Calculated properties

We ran DFT (r2SCAN) on the 24 Ga atoms in non-crystalline InGaZnO4 formed by cooling at 3 kelvin per picosecond (melt-quench model no. 7, without defects) (remark: such values missed their lab check; a learned potential made the glass) and found that its mean size of the quadrupole coupling C_Q of ⁷¹Ga (over all) is 15.9 MHz, its mean size of the quadrupole coupling C_Q of ⁷¹Ga (over the 17 bonded to 4 O) is 16.1 MHz and its mean size of the quadrupole coupling C_Q of ⁷¹Ga (over the 7 bonded to 5 O) is 15.4 MHz.